First-principles data

Cu$_{3}$NaK$_{4}$F$_{12}$ (Im$\bar{3}$m) by DFT (r2SCAN) → formation energy -2.51 eV per atom
TlKRb$_{2}$F$_{6}$ (P2$_{1}$/c) by DFT (r2SCAN) → formation energy -2.66 eV per atom
Zn$_{11}$PdCa (C2/m) by DFT (r2SCAN) → formation energy -0.24 eV per atom
PtScGe (P$\bar{6}$2m) by DFT (r2SCAN) → formation energy -1.10 eV per atom
CoRuGaAl (F-43m) by DFT (r2SCAN) → formation energy -0.45 eV per atom
IrIn6Ge2 (P-62m) by DFT (r2SCAN) → formation energy -0.03 eV per atom
SnGa$_{2}$Au$_{6}$ (C2/m) by DFT (r2SCAN) → formation energy -0.08 eV per atom
Cu$_{3}$P$_{4}$O$_{14}$ (P$\bar{1}$) by DFT (r2SCAN) → formation energy -1.74 eV per atom